Computed values

| crystal | system | theory | remark | transition level above valence band of Si0.25Ge0.75 (0/-1) [eV] |
|---|---|---|---|---|
| near-interface Ge vacancy, SiO2 on relaxed (001) Si0.25Ge0.75 | d_int = 4.7 Å in Si0.25Ge0.75 (interface #2), 1NN shell: 3 Ge, 1 Si | HISS | one site in one model; includes a wider rearrangement of the stack; not converged with the cell's size; the same calculation in HSE06 missed its lab check | 0.34 |